Simulation summary

With rev-vdW-DF2//r²SCAN+rVV10, we obtain for the reaction O-H* + O-GaEt2* → (O)2GaEt* + C2H6 (later ligand exchange; following O-H* + GaEt3 → O-GaEt2* + C2H6; the grafted Ga is bonded to one O and one OH of the surface) on hydroxylated bixbyite In2O3(111), with 3.4 bridging OH per nm² (1.78 nm² cell) (remark: not checked against measurements) a reaction energy (to the separated products) of 0.58 eV, a reaction energy (to the separated products, at the best site found) of 0.25 eV, a reaction energy (to the adsorbed products, before desorption) of 0.33 eV and a desorption energy of the gaseous product of 0.26 eV.